Calculated properties

With BEEF-vdW on rev-vdW-DF2 geometries, we obtain for an ordered monolayer of the carboxylic acid C13H10O2 (R-COOH → RCOO* + ½ H2, R = biphenyl-4-yl) on unmodified copper (100) (packing density 5.26 molecules/nm², 2 per supercell) (remark: not checked against measurements) a reaction energy per molecule relative to the uncoated surface and gas-phase molecules (negative = favorable) of -0.82 eV and a bare-substrate work function of 4.74 eV.
Calculations on an ordered monolayer of the alcohol C4H10O (R-OH → RO* + H*, R = butyl, H* on a surface anion) on bare AlN(10-10) surface (packing density 3.24 molecules/nm², 1 per supercell) with optB88-vdW on rev-vdW-DF2 geometries (remark: not checked against measurements) yield a reaction energy per molecule relative to the uncoated surface and gas-phase molecules (negative = favorable) of -3.81 eV.